First-principles data

At the HISS + transition-state theory with r2SCAN prefactors level, an O vacancy with one H inside, in amorphous InGaO (cation ratio In:Ga = 1:5) (mean value over the sites) (remark: a learned potential made the glass; not checked against measurements) shows a lg(k/s⁻¹) for the lowest-barrier H jump from metal to metal at 100 °C in charge state +1 of -8.4, a lg(k/s⁻¹) for the lowest-barrier H jump from metal to metal at 250 °C in charge state +1 of -2.2 and a lg(k/s⁻¹) for the lowest-barrier H jump from metal to metal at 400 °C in charge state +1 of 1.2. At the HSE06 (relaxed in HSE06) + transition-state theory with r2SCAN prefactors level, an interstitial H2 molecule in amorphous In-Ga oxide (In:Ga = 1:1) (mean over sites beside voids) (remark: a learned potential made the glass; not checked against measurements) shows a log10 rate of the lowest-barrier H2 diffusion hop, in s⁻¹, charge state 0, T = 100 °C of -0.6, a log10 rate of the lowest-barrier H2 diffusion hop, in s⁻¹, charge state 0, T = 250 °C of 3.1 and a log10 rate of the lowest-barrier H2 diffusion hop, in s⁻¹, charge state 0, T = 400 °C of 5.1. According to HSE06 (relaxed in HSE06) + transition-state theory with r2SCAN prefactors, interstitial H2 in a-InGaZnO with In:Ga:Zn = 1:1:4 (mean over sites next to voids) (remark: a learned potential made the glass; not checked against measurements) has a log10 of the lowest-barrier reaction rate (per second) from H2 to metal-bound H and hydroxyl at 100 °C in charge state 0 of 7.5, a log10 of the lowest-barrier reaction rate (per second) from H2 to metal-bound H and hydroxyl at 250 °C in charge state 0 of 8.8 and a log10 of the lowest-barrier reaction rate (per second) from H2 to metal-bound H and hydroxyl at 400 °C in charge state 0 of 9.5. At the HISS + transition-state theory with r2SCAN prefactors level, two hydrogen atoms substituting for one oxygen atom in a low-density amorphous InGaZnO4 model (5.24 g/cm³) (mean value over the sites) (remark: a learned potential made the glass; not checked against measurements) shows a log10(Γ/s⁻¹) of the minimum-barrier 2 H(metal) → H(metal) + hydroxyl transition, q = 0, T = 100 °C of -10.3, a log10(Γ/s⁻¹) of the minimum-barrier 2 H(metal) → H(metal) + hydroxyl transition, q = 0, T = 250 °C of -3.5 and a log10(Γ/s⁻¹) of the minimum-barrier 2 H(metal) → H(metal) + hydroxyl transition, q = 0, T = 400 °C of 0.3. At the HISS + transition-state theory with r2SCAN prefactors level, interstitial H2 in a-InGaZnO with In:Ga:Zn = 3:1:2 (mean over sites next to voids) (remark: a learned potential made the glass; not checked against measurements) shows a log10 of the lowest-barrier reaction rate (per second) from H2 to metal-bound H and hydroxyl at 100 °C in charge state 0 of 3.7, a log10 of the lowest-barrier reaction rate (per second) from H2 to metal-bound H and hydroxyl at 250 °C in charge state 0 of 6.0 and a log10 of the lowest-barrier reaction rate (per second) from H2 to metal-bound H and hydroxyl at 400 °C in charge state 0 of 7.3. At the HISS + transition-state theory with r2SCAN prefactors level, an O vacancy with one H inside, in amorphous GaZnO (cation ratio Ga:Zn = 5:1) (mean value over the sites) (remark: a learned potential made the glass; not checked against measurements) shows a lg(k/s⁻¹) for the lowest-barrier H jump from metal to metal at 100 °C in charge state +1 of -8.4, a lg(k/s⁻¹) for the lowest-barrier H jump from metal to metal at 250 °C in charge state +1 of -2.2 and a lg(k/s⁻¹) for the lowest-barrier H jump from metal to metal at 400 °C in charge state +1 of 1.2. At the DD-PBE0 + transition-state theory with r2SCAN prefactors level, a V_O filled by two H in amorphous In-Ga-O, In:Ga = 3:1 (mean value over the sites) (remark: a learned potential made the glass; not checked against measurements; in r2SCAN it would probably ionise first at some sites; a larger cell would probably lower r2SCAN's barrier at most sites) shows a log10(Γ/s⁻¹) of the minimum-barrier 2 H(metal) → H(metal) + hydroxyl transition, q = 0, T = 100 °C of -1.4, a log10(Γ/s⁻¹) of the minimum-barrier 2 H(metal) → H(metal) + hydroxyl transition, q = 0, T = 250 °C of 2.8 and a log10(Γ/s⁻¹) of the minimum-barrier 2 H(metal) → H(metal) + hydroxyl transition, q = 0, T = 400 °C of 5.2. At the HISS + transition-state theory with r2SCAN prefactors level, interstitial H2 in a-InGaZnO with In:Ga:Zn = 3:1:1 (mean over sites next to voids) (remark: a learned potential made the glass; not checked against measurements) shows a log10 of the lowest-barrier reaction rate (per second) from H2 to metal-bound H and hydroxyl at 100 °C in charge state 0 of 4.0, a log10 of the lowest-barrier reaction rate (per second) from H2 to metal-bound H and hydroxyl at 250 °C in charge state 0 of 6.3 and a log10 of the lowest-barrier reaction rate (per second) from H2 to metal-bound H and hydroxyl at 400 °C in charge state 0 of 7.6. At the DD-PBE0 + transition-state theory with r2SCAN prefactors level, an O vacancy in amorphous In-Zn oxide (In:Zn = 1:1) (mean over sites) (remark: a learned potential made the glass; not checked against measurements) shows a log10 of the vacancy hop rate (s⁻¹), lowest-barrier hop, charge state +2, 100 °C of 4.7, a log10 of the vacancy hop rate (s⁻¹), lowest-barrier hop, charge state +2, 250 °C of 7.0 and a log10 of the vacancy hop rate (s⁻¹), lowest-barrier hop, charge state +2, 400 °C of 8.3. At the r2SCAN + transition-state theory level, amorphous indium gallium zinc oxide (In:Ga:Zn = 10:1:1 in atomic ratio) with interstitial hydrogen (mean value over the sites) (remark: a learned potential made the glass; not checked against measurements; in r2SCAN it would probably ionise first at some sites) shows a lg(k/s⁻¹) for the lowest-barrier H jump from metal to metal at 100 °C in charge state -1 of 2.3, a lg(k/s⁻¹) for the lowest-barrier H jump from metal to metal at 250 °C in charge state -1 of 5.4 and a lg(k/s⁻¹) for the lowest-barrier H jump from metal to metal at 400 °C in charge state -1 of 7.1. At the r2SCAN + transition-state theory level, an interstitial H2 molecule in a-GaZnO with Ga:Zn = 2:1 (mean over sites next to voids) (remark: a learned potential made the glass; not checked against measurements) shows a log10 rate of the lowest-barrier H2 diffusion hop, in s⁻¹, charge state 0, T = 100 °C of 0.9, a log10 rate of the lowest-barrier H2 diffusion hop, in s⁻¹, charge state 0, T = 250 °C of 4.1 and a log10 rate of the lowest-barrier H2 diffusion hop, in s⁻¹, charge state 0, T = 400 °C of 5.9. At the HSE06 + transition-state theory with r2SCAN prefactors level, an O vacancy holding one H in amorphous In-Ga-Zn oxide (In:Ga:Zn = 2:1:1) (mean over sites) (remark: a learned potential made the glass; not checked against measurements) shows a log10 k_hop(100 °C) in s⁻¹, minimum-Ea transfer of H from a metal cation to a lattice oxygen giving OH, charge state +1 of -2.5, a log10 k_hop(250 °C) in s⁻¹, minimum-Ea transfer of H from a metal cation to a lattice oxygen giving OH, charge state +1 of 2.0 and a log10 k_hop(400 °C) in s⁻¹, minimum-Ea transfer of H from a metal cation to a lattice oxygen giving OH, charge state +1 of 4.5. According to HSE06 + transition-state theory with r2SCAN prefactors, V_O defect in amorphous In-Ga-Zn oxide, In/Ga/Zn = 1/2/1 (mean value over the sites) (remark: a learned potential made the glass; not checked against measurements) has a log10 of the vacancy hop rate (s⁻¹), lowest-barrier hop, charge state +2, 100 °C of 5.2, a log10 of the vacancy hop rate (s⁻¹), lowest-barrier hop, charge state +2, 250 °C of 7.3 and a log10 of the vacancy hop rate (s⁻¹), lowest-barrier hop, charge state +2, 400 °C of 8.6. At the HSE06 (relaxed in HSE06) + transition-state theory with r2SCAN prefactors level, hydrogen interstitial in a-Ga2O3 (mean value over the sites) (remark: a learned potential made the glass; not checked against measurements; in r2SCAN it would probably ionise first at some sites) shows a lg(k/s⁻¹) for the lowest-barrier H jump from metal to metal at 100 °C in charge state -1 of 1.2, a lg(k/s⁻¹) for the lowest-barrier H jump from metal to metal at 250 °C in charge state -1 of 4.7 and a lg(k/s⁻¹) for the lowest-barrier H jump from metal to metal at 400 °C in charge state -1 of 6.6. At the r2SCAN + transition-state theory level, amorphous indium gallium zinc oxide (In:Ga:Zn = 4:1:1 in atomic ratio) with interstitial hydrogen (mean value over the sites) (remark: a learned potential made the glass; not checked against measurements; in r2SCAN it would probably ionise first at some sites) shows a lg(k/s⁻¹) for the lowest-barrier H jump from metal to metal at 100 °C in charge state -1 of 1.8, a lg(k/s⁻¹) for the lowest-barrier H jump from metal to metal at 250 °C in charge state -1 of 5.1 and a lg(k/s⁻¹) for the lowest-barrier H jump from metal to metal at 400 °C in charge state -1 of 6.9. According to HSE06 (relaxed in HSE06) + transition-state theory with r2SCAN prefactors, V_O in amorphous In-Ga-O (In:Ga = 1:2 at. ratio) (mean value over the sites) (remark: a learned potential made the glass; not checked against measurements; only 15 of 32 sites gave a value; in r2SCAN it would probably ionise first at most sites; a larger cell would probably lower r2SCAN's barrier at most sites) has a log10 of the vacancy hop rate (s⁻¹), lowest-barrier hop, charge state 0, 100 °C of -8.4, a log10 of the vacancy hop rate (s⁻¹), lowest-barrier hop, charge state 0, 250 °C of -2.2 and a log10 of the vacancy hop rate (s⁻¹), lowest-barrier hop, charge state 0, 400 °C of 1.3. According to HSE06 (relaxed in HSE06) + transition-state theory with r2SCAN prefactors, an O vacancy with one H inside, in amorphous InZnO (cation ratio In:Zn = 2:1) (mean value over the sites) (remark: a learned potential made the glass; not checked against measurements; in r2SCAN it would probably ionise first at some sites) has a lg(k/s⁻¹) for the lowest-barrier H jump from metal to metal at 100 °C in charge state +1 of -2.8, a lg(k/s⁻¹) for the lowest-barrier H jump from metal to metal at 250 °C in charge state +1 of 1.9 and a lg(k/s⁻¹) for the lowest-barrier H jump from metal to metal at 400 °C in charge state +1 of 4.4. At the r2SCAN + transition-state theory level, an O vacancy holding two H in amorphous Ga-Zn oxide (Ga:Zn = 1:2) (mean over sites) (remark: a learned potential made the glass; not checked against measurements) shows a log10 of the per-second rate, lowest barrier, for 2 M–H → H2 at charge 0 and 100 °C of -5.0, a log10 of the per-second rate, lowest barrier, for 2 M–H → H2 at charge 0 and 250 °C of 0.2 and a log10 of the per-second rate, lowest barrier, for 2 M–H → H2 at charge 0 and 400 °C of 3.1. At the HSE06 + transition-state theory with r2SCAN prefactors level, an O vacancy holding two H in amorphous In-Ga-Zn oxide (In:Ga:Zn = 1:3:6) (mean over sites) (remark: a learned potential made the glass; not checked against measurements) shows a log10(Γ/s⁻¹) of the minimum-barrier 2 H(metal) → H(metal) + hydroxyl transition, q = 0, T = 100 °C of -1.7, a log10(Γ/s⁻¹) of the minimum-barrier 2 H(metal) → H(metal) + hydroxyl transition, q = 0, T = 250 °C of 2.5 and a log10(Γ/s⁻¹) of the minimum-barrier 2 H(metal) → H(metal) + hydroxyl transition, q = 0, T = 400 °C of 4.9. At the DD-PBE0 + transition-state theory with r2SCAN prefactors level, an interstitial H2 molecule in amorphous In-Ga-Zn oxide (In:Ga:Zn = 1:4:1) (mean over sites beside voids) (remark: a learned potential made the glass; not checked against measurements) shows a log10 rate of the lowest-barrier H2 diffusion hop, in s⁻¹, charge state 0, T = 100 °C of -3.2, a log10 rate of the lowest-barrier H2 diffusion hop, in s⁻¹, charge state 0, T = 250 °C of 1.3 and a log10 rate of the lowest-barrier H2 diffusion hop, in s⁻¹, charge state 0, T = 400 °C of 3.7. At the HSE06 + transition-state theory with r2SCAN prefactors level, H interstitial in amorphous In-Zn-O (In:Zn = 1:3) (mean value over the sites) (remark: a learned potential made the glass; not checked against measurements; in r2SCAN it would probably ionise first at some sites; a larger cell would probably lower r2SCAN's barrier at some sites) shows a lg(k/s⁻¹) for the lowest-barrier H jump from metal to metal at 100 °C in charge state -1 of 3.7, a lg(k/s⁻¹) for the lowest-barrier H jump from metal to metal at 250 °C in charge state -1 of 6.4 and a lg(k/s⁻¹) for the lowest-barrier H jump from metal to metal at 400 °C in charge state -1 of 7.8. At the r2SCAN + transition-state theory level, an O vacancy holding two H in amorphous In-Ga-Zn oxide (In:Ga:Zn = 1:1:2) (mean value over the sites) (remark: a learned potential made the glass; not checked against measurements; in r2SCAN it would probably ionise first at some sites) shows a log10 of the per-second rate, lowest barrier, for 2 M–H → H2 at charge 0 and 100 °C of -1.1, a log10 of the per-second rate, lowest barrier, for 2 M–H → H2 at charge 0 and 250 °C of 3.0 and a log10 of the per-second rate, lowest barrier, for 2 M–H → H2 at charge 0 and 400 °C of 5.3. According to r2SCAN + transition-state theory, an interstitial H2 molecule in a-InZnO with In:Zn = 5:1 (mean over sites next to voids) (remark: a learned potential made the glass; not checked against measurements) has a log10 rate of the lowest-barrier H2 diffusion hop, in s⁻¹, charge state 0, T = 100 °C of 0.2, a log10 rate of the lowest-barrier H2 diffusion hop, in s⁻¹, charge state 0, T = 250 °C of 3.7 and a log10 rate of the lowest-barrier H2 diffusion hop, in s⁻¹, charge state 0, T = 400 °C of 5.6. According to HISS + transition-state theory with r2SCAN prefactors, an O vacancy with one H inside, in amorphous GaZnO (cation ratio Ga:Zn = 1:5) (mean value over the sites) (remark: a learned potential made the glass; not checked against measurements) has a log10 k_hop(100 °C) in s⁻¹, minimum-Ea transfer of H from a metal cation to a lattice oxygen giving OH, charge state +1 of -7.3, a log10 k_hop(250 °C) in s⁻¹, minimum-Ea transfer of H from a metal cation to a lattice oxygen giving OH, charge state +1 of -1.5 and a log10 k_hop(400 °C) in s⁻¹, minimum-Ea transfer of H from a metal cation to a lattice oxygen giving OH, charge state +1 of 1.8. According to HSE06 (relaxed in HSE06) + transition-state theory with r2SCAN prefactors, amorphous indium gallium zinc oxide (In:Ga:Zn = 2:3:1 in atomic ratio) with interstitial hydrogen (mean value over the sites) (remark: a learned potential made the glass; not checked against measurements; in r2SCAN it would probably ionise first at some sites) has a lg(k/s⁻¹) for the lowest-barrier H jump from metal to metal at 100 °C in charge state -1 of 0.7, a lg(k/s⁻¹) for the lowest-barrier H jump from metal to metal at 250 °C in charge state -1 of 4.3 and a lg(k/s⁻¹) for the lowest-barrier H jump from metal to metal at 400 °C in charge state -1 of 6.3. At the HSE06 (relaxed in HSE06) + transition-state theory with r2SCAN prefactors level, V_O defect in amorphous In-Ga-Zn oxide, In/Ga/Zn = 5/1/6 (mean value over the sites) (remark: a learned potential made the glass; not checked against measurements) shows a log10 of the vacancy hop rate (s⁻¹), lowest-barrier hop, charge state +2, 100 °C of 5.8, a log10 of the vacancy hop rate (s⁻¹), lowest-barrier hop, charge state +2, 250 °C of 7.7 and a log10 of the vacancy hop rate (s⁻¹), lowest-barrier hop, charge state +2, 400 °C of 8.9. At the DD-PBE0 + transition-state theory with r2SCAN prefactors level, V_O in amorphous In-Zn-O (In:Zn = 1:5 at. ratio) (mean value over the sites) (remark: a learned potential made the glass; not checked against measurements) shows a log10 of the vacancy hop rate (s⁻¹), lowest-barrier hop, charge state +2, 100 °C of 4.2, a log10 of the vacancy hop rate (s⁻¹), lowest-barrier hop, charge state +2, 250 °C of 6.7 and a log10 of the vacancy hop rate (s⁻¹), lowest-barrier hop, charge state +2, 400 °C of 8.1.